Calculated properties

vdW-DF2 run on hexafluoroacetylacetone (enol) adsorbed on bare Mo(110), coverage 0.89 per nm², intact finished: shortest C(adsorbate)-Mo(surface) bond length = 2.24 angstrom